Computed values

- wurtzite AlN (P63mc), Be on Al's site next to C on N's site, charge -1, spin 1/2, about C3v symmetry, nucleus: Al with 4 N at 1.88 to 1.90 Å, 4.32 Å from the atom with the most spin, mean of 6 alike: DFT-HSE06 (remark: the isotropic part lacks core polarization) isotropic hyperfine parameter a for ²⁷Al 1.00 MHz, ²⁷Al dipolar hyperfine coupling b (A∥ = a_iso + 2b) 0.32 MHz
- α-Al2O3, substitutional lanthanum impurity at the aluminum site next to a native oxygen interstitial, charge -1, spin 1/2, about C1 symmetry, nucleus: Al with 7 O at 1.84 to 2.12 Å, 1.85 Å from the atom with the most spin: r2SCAN on HSE06 geometries (remark: this charge is never the stable one; the isotropic part lacks core polarization) isotropic hyperfine parameter a for ²⁷Al -24.5 MHz, ²⁷Al dipolar hyperfine coupling b (A∥ = a_iso + 2b) 1.21 MHz